- mcconnellite (CuCrO2): hybrid DFT (HSE06) calculated E_g 3.29 eV [expt.: band gap = 3.2 eV]
- Pd3Sc2S6 (C2/m): rev-vdW-DF2 magnetization M 0.00 Bohr magnetons per atom
- AlPO4 (P21/c): hybrid DFT (HSE06) calculated E_g 7.48 eV [expt.: AlPO4 (phase not stated): optical gap = 8.1 eV]
- C5H4 (P1, triclinic): r²SCAN+rVV10 bulk modulus K 38 GPa
- CrB-type ScGa: DFT (r2SCAN) (remark: the magnetic order is undecided) largest atom-resolved magnetic moment 0.10 Bohr magnetons, J_s 0.06 T, magnitude of the spin polarisation of the Fermi-level density of states 24 %, ferromagnetic stabilization energy relative to the lowest competing magnetic order 2 meV per magnetic atom
- CaSeO4 (Imma, orthorhombic): DD-r²SCANH with spin-orbit coupling calculated E_g 7.79 eV
- Tl5PbSi3 (P2_1/m, monoclinic): DFT (r2SCAN) E_f 0.03 eV/atom
- BaSn2Sb2 (R-3m): r²SCAN+rVV10 magnetization M 0.00 Bohr magnetons per atom
- Na2CdOF2 (I4/mmm, tetragonal): derived from G₀W₀@HSE06 E_g(G0W0) − E_g(HSE06) 1.03 eV
- Ni2TiO5 (P-1, triclinic): r²SCAN+U largest atom-resolved magnetic moment 1.65 Bohr magnetons, J_s 0.00 T, ferromagnetic stabilization energy relative to the lowest competing magnetic order -6.4 meV per magnetic atom
- SrCoP (I4_1md, tetragonal), (110)-oriented surface: DFT (r2SCAN) VBM depth below vacuum 3.21 eV
- Cr3BO6 (Pnma, orthorhombic): r²SCAN+U density ρ 4.74 g/cm3, energy above the convex hull of competing phases 21 meV/atom
- SrAg5Bi3 (P1, triclinic): DFT (r2SCAN) magnetization M 0.00 Bohr magnetons per atom
- Rb4Pd2O(AsO4)2 (P4_2/m, tetragonal), (100)-oriented surface: r²SCAN+rVV10 VBM depth below vacuum 3.41 eV
- MnV2S3 (R-3c, rhombohedral): DFT (r2SCAN) largest atom-resolved magnetic moment 4.16 Bohr magnetons, J_s 0.00 T, ferromagnetic stabilization energy relative to the lowest competing magnetic order -257 meV per magnetic atom
- Ti3Sb (Pm-3n): DFT (r2SCAN) density ρ 6.17 g/cm3, energy of cohesion 4.59 eV/atom, density of states at the Fermi level 0.636 per eV per atom
- MnTeCl6 (Pnn2): r²SCAN+rVV10 magnetization M 0.00 Bohr magnetons per atom
- Sr3Nb2CS4 (P2/c, monoclinic): DFT (r2SCAN) energy above the convex hull of competing phases 77 meV/atom, energy of cohesion 5.55 eV/atom, density of states at the Fermi level 0.18 per eV per atom
- SnVO3F (Pca2_1, orthorhombic): r²SCAN+rVV10 E_f -2.43 eV/atom
- CuNiF8 (Imm2, orthorhombic): hybrid DFT (HSE06) calculated smallest direct band-gap energy E_g,dir 1.29 eV
- Nb3As4 (Pnma, orthorhombic): r²SCAN+rVV10 cell volume per atom 18.2 Å³/atom
- AgZnAlO3 (P21): DFT (r2SCAN) E_f -1.92 eV/atom
- Ba4CuInBi4 (P-1), no spin: DFT (r2SCAN) cell volume per atom 38.8 Å³/atom
- NaNiPdGaS4 (I-4): a learned potential, on a structure that the potential relaxed and DFT didn't volume of the MLFF-optimized structure without DFT optimization 18.11 Å³/atom, ΔE_f with both energy and relaxation from an ML potential instead of DFT -0.660 eV/atom, energy relative to competing phases from a machine-learning potential, on a geometry optimized with the potential but not with DFT 158 meV/atom
- MgAu3Al5 (Imm2, orthorhombic): DFT (r2SCAN) density ρ 7.46 g/cm3, energy above the convex hull of competing phases 18 meV/atom, energy of cohesion 3.80 eV/atom, density of states at the Fermi level 0.32 per eV per atom
- Ac2NiMnO6 (Fm-3m, cubic): r²SCAN+U fit to orders magnon band width W_mag (fit to spin configurations) 258 meV, θ_CW (fit to energies of magnetic configurations) 488 K, MFA Curie temperature from a fit to different magnetic orderings 531 K, spin-wave stiffness D from energy mapping 184 meV Å²
- CoPt2Te4 (P-3m1): r²SCAN+rVV10 density ρ 9.94 g/cm3, energy above the convex hull of competing phases 31 meV/atom, energy of cohesion 4.23 eV/atom, density of states at the Fermi level 0.50 per eV per atom
- CO2 (P42/mnm): diffusion Monte Carlo on cohesion (with LDA's fixed nodes, against r²SCAN+rVV10) DMC correction to the cohesive energy -0.11 eV/atom
- ZrMo2O5 (P1, triclinic): DFT (r2SCAN) largest atom-resolved magnetic moment 0.42 Bohr magnetons, J_s 0.00 T
- Z-phase CrTaN (P4/nmm, tetragonal): DFT-PBEsol bulk modulus K 325 GPa
- LuGaO (Pc, monoclinic): DFT (r2SCAN) cell volume per atom 15.7 Å³/atom
- Na2Mg6(CO3)7 (P-62c): hybrid DFT (HSE06) magnetization M 0.00 Bohr magnetons per atom